crystal	case	functional	result
gaseous Si(OMe)	name: methoxosilicon	ωB97X-D3(BJ)	silicon–oxygen distance 1.638 Å
the first transition state in the aqueous cleavage of the Si-O bond of SiH2(OH)-OSiH3 (a cluster model of hydrogen silsesquioxane) by HF2⁻	3 further explicit waters, etchant at 1 mol/L, associative path; at this point: Si-F forms	B3LYP-D4/C-PCM	Si–O distance to the leaving group 1.686 Å; unsigned wavenumber of the imaginary mode 74 cm⁻¹; Si···F distance for the bond being formed 2.341 Å; bond angle between the attacking and departing groups 178 degrees
first transition state in the aqueous cleavage of the Si-O bond of SiH3-OH by F⁻	3 further explicit waters, etchant at 1 mol/L, associative path; at this point: Si-F forms	B3LYP-D4/C-PCM	Si–O distance to the leaving group 1.669 Å; unsigned wavenumber of the imaginary mode 90 cm⁻¹; Si···F distance for the bond being formed 2.220 Å; bond angle between the attacking and departing groups 85 degrees
fifth transition state in the aqueous cleavage of the Si-O bond of Si(OSiH3)2(OH)-OH (a cluster model of SiO2) by HF with H3O⁺	3 further explicit waters, etchant at 1 mol/L, its parts already together, associative path; at this point: Si-O breaks	B3LYP-D4/C-PCM	Si–O distance to the leaving group 2.333 Å; unsigned wavenumber of the imaginary mode 154 cm⁻¹
first transition state in the aqueous cleavage of the Si-O bond of SiF3-OSi(OH)3 (a cluster model of SiO2) by HF2⁻ with NH4⁺	3 further explicit waters, etchant at 1 mol/L, its parts already together, associative path; at this point: Si-F forms and H transfer	B3LYP-D4/C-PCM	Si–O distance to the leaving group 1.589 Å; unsigned wavenumber of the imaginary mode 94 cm⁻¹; Si···F distance for the bond being formed 2.330 Å; bond angle between the attacking and departing groups 83 degrees
first transition state in the aqueous cleavage of the Si-O bond of Si(OSi(OH)3)(OH)2-OSi(OH)3 (a cluster model of SiO2) by F⁻	3 further explicit waters, etchant at 1 mol/L, associative path; at this point: Si-F forms	B3LYP-D4/C-PCM	Si–O distance to the leaving group 1.637 Å; unsigned wavenumber of the imaginary mode 165 cm⁻¹; Si···F distance for the bond being formed 2.109 Å; bond angle between the attacking and departing groups 83 degrees
the intermediate in the aqueous cleavage of the Si-O bond of SiH(OH)2-OSiH3 (a cluster model of hydrogen silsesquioxane) by F⁻	3 further explicit waters, etchant at 1 mol/L, associative path; at this point: adduct	B3LYP-D4/C-PCM	Si–O distance to the leaving group 1.763 Å; new-bond length d(Si–F) 1.769 Å; new bond–leaving group bond angle 180 degrees
the first intermediate in the aqueous cleavage of the Si-O bond of Si(OH)2F-OSi(OH)3 (a cluster model of SiO2) by two HF	3 further explicit waters, etchant at 1 mol/L, its parts already together, associative path; at this point: adduct	B3LYP-D4/C-PCM	Si–O distance to the leaving group 1.669 Å
the transition state of the gas-phase reaction H2O + Si(CH3)(OSiH3)3 → CH4 + Si(OH)(OSiH3)3	singlet path; second reactant: a molecular model of a methyl; surface modeled: a low-k organosilicate	ωB97X-D3(BJ)	incipient Si–O bond distance 1.87 Å; Mayer bond order of the incipient Si···O bond 0.79
the second transition state in the aqueous cleavage of the Si-O bond of Si(OH)F2-OSiH3 (a cluster model of SiO2) by F⁻	6 further explicit waters, etchant at 1 mol/L, associative path; at this point: Si-O forms	B3LYP-D4/C-PCM	Si–O distance to the leaving group 1.666 Å; unsigned wavenumber of the imaginary mode 46 cm⁻¹; Si···O distance for the bond being formed 2.774 Å; bond angle between the attacking and departing groups 175 degrees
third intermediate in the aqueous cleavage of the Si-O bond of Si(OH)3-OSi(OH)3 (a cluster model of SiO2) by water (helped by NH4⁺)	3 further explicit waters, etchant at 1 mol/L, associative path; at this point: adduct	B3LYP-D4/C-PCM	Si–O distance to the leaving group 2.062 Å
second transition state in the aqueous cleavage of the Si-O bond of Si(OH)-O at a corner of the cage Si4O6, whose other corners bear H (a cluster model of SiO2) by HF	3 further explicit waters, etchant at 1 mol/L, associative path; at this point: Si-O breaks and H transfer	B3LYP-D4/C-PCM	Si–O distance to the leaving group 2.109 Å; unsigned wavenumber of the imaginary mode 617 cm⁻¹